At the WC level, Zn<sub>6</sub>AuRuSr<sub>2</sub> (space group C2/m) shows a D(E) averaged from about 0.2 eV below to about 0.2 eV above E<sub>F</sub> of 0.472 states/eV per atom. At the PBEsol+D3(BJ) level, CdAu<sub>2</sub>GeS<sub>4</sub> (space group Amm2) shows a D(E) averaged from about 0.2 eV below to about 0.2 eV above E<sub>F</sub> of 0.207 states/eV per atom. At the DFT-PBEsol level, SnCu<sub>2</sub>As<sub>2</sub> (space group I-42d) shows a D(E) averaged from about 0.2 eV below to about 0.2 eV above E<sub>F</sub> of 0.090 states/eV per atom. According to DFT (LDA), Fe4IrNiSi2 (space group P-4m2) has a D(E) averaged from about 0.2 eV below to about 0.2 eV above E<sub>F</sub> of 0.880 states/eV per atom, a spin polarisation near the Fermi level of -49.84 %, a largest local magnetic moment (spin contribution) of 2.495 Bohr magnetons, a spin-orbit-induced magnetic anisotropy energy (positive for an easy axis) of 0.010 meV/atom, a uniaxial magnetocrystalline anisotropy constant K<sub>u</sub> (positive for easy axis) of 0.142 MJ/m³ and a μ<sub>orb</sub> of the most magnetic element of 0.042 Bohr magnetons. According to DFT-HSE06, Ag<sub>2</sub>Ba (space group P6/mmm) has a D(E) averaged from about 0.2 eV below to about 0.2 eV above E<sub>F</sub> of 0.304 states/eV per atom and a mean magnitude of the group velocity on the Fermi surface of 8.126 10⁵ m/s. According to r²SCAN+rVV10, TaMo3Ni2Co2 (space group Fmm2) (on the lattice of TaMo3Rh2Co2) has a D(E) averaged from about 0.2 eV below to about 0.2 eV above E<sub>F</sub> of 0.808 states/eV per atom. According to DFT-PBEsol, TaCo5Al4 (space group P4/mmm) (at 6 GPa) has a D(E) averaged from about 0.2 eV below to about 0.2 eV above E<sub>F</sub> of 0.389 states/eV per atom. At the DFT-r2SCAN level, ordered In<sub>0.75</sub>Ga<sub>0.25</sub>As (space group I4/mmm) (at 2 gigapascals) shows a D(E) averaged from about 0.2 eV below to about 0.2 eV above E<sub>F</sub> of 0.520 states/eV per atom.